* Rh(111) with a terrace Br density of 4.0 per nm², etch step *RhBr2 + *Br → RhBr3(g) (the Rh is an adatom, and takes Br from the terrace), cell area 0.99 nm²: RPBE//r2SCAN+rVV10 (remark: not checked against measurements; its electronic state is in doubt; r2SCAN+rVV10's magnetism here may be an artefact; the product is barely a minimum) energy change of the surface reaction up to the adsorbed products, without desorption 0.32 eV